Calculated properties

Crystal & Space group & Case & Theory & Remark & Heat of solution from its element [eV] \\
\hline
Pd6LuNaO8 & Pm-3, No. 200 & dilute Si impurity & DFT (r2SCAN) & it replaces Pd; with a chemical potential of -0.17 eV for the replaced atom & -2.64 \\
PbCdEu & P6_3mc, No. 186 & dilute Ir impurity & DFT (r2SCAN) & it replaces Pb; with a chemical potential of -0.78 eV for the replaced atom & 0.47 \\
cementite-type Pd3Si & - & dilute Ag impurity & DFT (r2SCAN) & it replaces Pd; with a chemical potential of -0.38 eV for the replaced atom & 0.49 \\
L10 PdMn & P4/mmm, No. 123 & dilute Ca impurity & DFT (r2SCAN) & it replaces Mn; with a chemical potential of -0.74 eV for the replaced atom & 0.15 \\
L12 Mn3Ge & - & dilute B_Ge & DFT (r2SCAN) & with a chemical potential of -0.48 eV for the replaced atom & 1.35 \\
antiperovskite InSc3N & Pm-3m, No. 221 & dilute P impurity & DFT (r2SCAN) & it replaces N; with a chemical potential of -4.83 eV for the replaced atom & -2.39 \\
Sc5S6 & C2/m, No. 12 & dilute Si impurity & DFT (r2SCAN) & it replaces S; with a chemical potential of -3.11 eV for the replaced atom & 0.23 \\
FeWB & Pnma, No. 62 & dilute Rh impurity & DFT (r2SCAN) & it replaces Fe; with a chemical potential of 0.0 eV for the replaced atom & 0.49 \\
hexagonal tungsten carbide & P-6m2, No. 187 & dilute F_C & DFT (r2SCAN) & with a chemical potential of -0.35 eV for the replaced atom & 0.17 \\
LaMnSi2 & Cmcm & dilute Ga solute & DFT (r2SCAN) & it replaces Si; with a chemical potential of -0.33 eV for the replaced atom & -0.51 \\
Pd4Li15 & I-43d, No. 220 & dilute Mn impurity & DFT (r2SCAN) & it replaces Li; with a chemical potential of -0.05 eV for the replaced atom & 0.14 \\
orthorhombic tungsten monoboride & - & dilute Rh impurity & DFT (r2SCAN) & it replaces W; with a chemical potential of -0.35 eV for the replaced atom & 0.26 \\
delta-WN & P-6m2 & dilute Cu solute & DFT (r2SCAN) & it replaces W; with a chemical potential of 0.0 eV for the replaced atom & -0.96 \\
L12 Tl3Y & - & dilute Al impurity & DFT (r2SCAN) & it replaces Tl; with a chemical potential of -0.07 eV for the replaced atom & 0.19 \\
Cu3Sn & P63/mmc & dilute Ag solute & DFT (r2SCAN) & it replaces Sn; with a chemical potential of 0.0 eV for the replaced atom & 0.24 \\
Ni20Ta3B6 & Fm-3m, No. 225 & dilute Cu impurity & DFT (r2SCAN) & it replaces Ta; with a chemical potential of -1.67 eV for the replaced atom & -0.03 \\
AgCu3 & P4/mmm, No. 123 & dilute Al impurity & DFT (r2SCAN) & it replaces Ag; with a chemical potential of 0.0 eV for the replaced atom & -0.81 \\
BaIrP & P213 & dilute Mn solute & DFT (r2SCAN) & it replaces Ir; with a chemical potential of -0.79 eV for the replaced atom & 0.63 \\
Ga3Ni2Dy & P6/mmm, No. 191 & dilute Mn impurity & DFT (r2SCAN) & it replaces Ga; with a chemical potential of -0.51 eV for the replaced atom & -0.16 \\
zirconium disilicide & Cmcm, No. 63 & dilute Ga impurity & DFT (r2SCAN) & it replaces Si; with a chemical potential of -0.01 eV for the replaced atom & -0.16 \\
Ni2YSi & Pnma, No. 62 & dilute V impurity & DFT (r2SCAN) & it replaces Si; with a chemical potential of -1.57 eV for the replaced atom & 1.03 \\
Nb3Cr3N & Fd-3m & dilute Cu solute & DFT (r2SCAN) & it replaces Cr; with a chemical potential of 0.0 eV for the replaced atom & 0.12 \\
SRO & I4/mcm, No. 140 & dilute As impurity & DFT (r2SCAN) & it replaces Ru; with a chemical potential of -1.12 eV for the replaced atom & -1.00 \\
Bi2MnSr & I4/mmm, No. 139 & dilute Al impurity & r2SCAN+rVV10 & it replaces Mn; with a chemical potential of -0.19 eV for the replaced atom & 0.49 \\